Calculated properties

[a mean-field microkinetic model on rev-vdW-DF2 (worse than guessing on published processes)] thermal atomic layer deposition of Mo on Mo(110) using Mo(CO)6, O2 and CH3OH, pulsed in that order, doses: 10 Pa for 2 s then 100 Pa for 10 s then 100 Pa for 10 s, with 5 s purges (remark: this model missed its lab check; the model has no sink for the precursor's carbon, so any that stays limits growth; saturation is unsure, as dense layers rebuild the surface; self-limited growth): net growth per cycle (GPC) of Mo at 100 °C = 2.6 atoms/nm²